DFT results

Q: What does DFT (LDA) give for ordered Ga0.5Al0.5P (P-4m2) (remark: doubtful)?
A: The conduction-band effective mass is 0.47 m_e.

Task: estimate the DFT-PBEsol result for RuCo (R-3m) (remark: not the ground state).
Answer: net magnetization 0.28 μB per atom

Task: estimate the DFT-PBE result for Li2CdZnP2 (R3m) (+2% biaxial strain in the (0001) plane, other dimensions held).
Answer: calculated energy gap 0.91 eV

Q: What does DFT-PBEsol give for alpha-Ga2O3 (R-3c) (-2.4% uniaxial strain along [11-20]) (remark: doubtful)?
A: The hole effective mass mh* harmonically averaged over directions is 1.285 m_e.

Task: estimate the DFT-PBEsol result for CoCu2Al2 (Imm2).
Answer: calculated energy gap 0.00 eV

Q: What does DFT-PBE give for ScMn2Al9 (P6/mmm)?
A: The maximum spin magnetic moment on a single atom is 1.610 Bohr magnetons.

Q: What does r2SCAN+D3(BJ) give for ordered Zr0.75Ti0.25O2 (Pm-3m)?
A: The average volume per atom is 10.5 Å³/atom.

Task: estimate the PET-MAD-S 1.6 (machine-learned potential) result for ordered In0.5Ga0.5N (P3m1) (at 4 GPa) (remark: without LO-TO splitting).
Answer: maximum zone-center phonon frequency (no LO-TO splitting) 681 1/cm